tetragonal Ca2Cu3AgSb4 (space group P-4m2) by r²SCAN -> shortest Cu–Sb distance 2.51 Å, shortest Ag–Sb distance 2.75 Å, shortest Ca–Sb distance 3.34 Å
cubic Co2HfGe (space group Fm-3m) by r²SCAN -> shortest Co–Ge distance 2.60 Å, shortest Co–Hf distance 2.60 Å
triclinic C9H11N3S2 (space group P-1) by r2SCAN+rVV10 -> shortest H–N distance 1.03 Å, shortest C–H distance 1.08 Å, shortest C–N distance 1.29 Å, shortest C–S distance 1.66 Å
monoclinic Sr3PdBi3 (space group C2/m) by r2SCAN+rVV10 -> shortest Pd–Bi distance 2.78 Å, shortest Bi–Bi bond length 3.20 Å, shortest Sr–Bi distance 3.32 Å, shortest Sr–Pd distance 3.37 Å
VO(PO4) (space group P42/mbc) by r²SCAN -> shortest P–O distance 1.53 Å, shortest V–O distance 1.56 Å
Ag2CuO2 (space group Immm) by r2SCAN+U -> shortest Cu–O distance 1.97 Å, shortest Ag–O distance 2.22 Å
orthorhombic AgCrGeS3 (space group Cmcm) by r²SCAN -> shortest Cr–S distance 2.40 Å, shortest Ge–S distance 2.40 Å, shortest Ag–S distance 2.44 Å
monoclinic Ba6Au3Br2 (space group C2/m) by r²SCAN -> shortest Ba–Au distance 3.27 Å, shortest Ba–Br distance 3.50 Å
RbKNpBr6 (space group P-31c) by r2SCAN+U -> shortest Np–Br distance 2.78 Å, shortest K–Br distance 3.29 Å, shortest Rb–Br distance 3.46 Å
CsCu2GeF8 (space group C2/m) by r²SCAN -> shortest Ge–F distance 1.80 Å, shortest Cu–F distance 1.93 Å, shortest Cs–F distance 3.00 Å
HgGaCl3 (space group P21) by r2SCAN+rVV10 -> shortest Ga–Cl distance 2.18 Å, shortest Hg–Ga distance 2.47 Å
tetragonal Sr8Ca (space group I4/mmm) by r²SCAN -> shortest Sr–Sr bond length 4.22 Å, shortest Sr–Ca distance 4.23 Å
tetragonal AuAl5Te8 (space group P-42m) by r2SCAN+rVV10 -> shortest Al–Te distance 2.60 Å, shortest Au–Te distance 2.73 Å
trigonal CsLuMo2O8 (space group P-3m1) by r²SCAN -> shortest Mo–O distance 1.72 Å, shortest Lu–O distance 2.19 Å, shortest Cs–O distance 3.26 Å
tetragonal Mg2GaSn (space group P4/mmm) by r²SCAN -> shortest Mg–Ga distance 3.07 Å, shortest Mg–Sn distance 3.07 Å
monoclinic Bi2MgPtO6 (space group P21/c) by r²SCAN -> shortest Pt–O distance 2.02 Å, shortest Mg–O distance 2.08 Å, shortest Bi–O distance 2.33 Å
tetragonal LaRuIrB2 (space group I-4m2) by r²SCAN -> shortest Ir–B distance 2.12 Å, shortest Ru–B distance 2.12 Å, shortest La–Ru distance 3.21 Å
rhombohedral Lu3BiSn4O14 (space group R-3m) by r²SCAN -> shortest Sn–O distance 2.04 Å, shortest Lu–O distance 2.22 Å, shortest Bi–O distance 2.35 Å
monoclinic Na2CrNpSe4 (space group P2/m) by r²SCAN -> shortest Cr–Se distance 2.69 Å, shortest Np–Se distance 2.87 Å, shortest Na–Se distance 2.91 Å
rhombohedral Pd6Ga (space group R-3m) by r²SCAN -> shortest Pd–Ga distance 2.59 Å, shortest Pd–Pd bond length 2.61 Å
tetragonal Cu2AuBr4 (space group P-42m) by r2SCAN+rVV10 -> shortest Cu–Br distance 2.41 Å, shortest Au–Br distance 2.61 Å
rhombohedral Ca3NiCl8 (space group R-3m) by r2SCAN+U+rVV10 -> shortest Ni–Cl distance 2.47 Å, shortest Ca–Cl distance 2.68 Å
orthorhombic CuInHfSeS2 (space group Cmcm) by r²SCAN -> shortest Cu–S distance 2.27 Å, shortest Cu–Se distance 2.45 Å, shortest Hf–S distance 2.57 Å, shortest In–Se distance 3.21 Å
monoclinic Li2Ba2NpS5 (space group C2/m) by r²SCAN -> shortest Li–S distance 2.34 Å, shortest Np–S distance 2.64 Å, shortest Ba–S distance 3.10 Å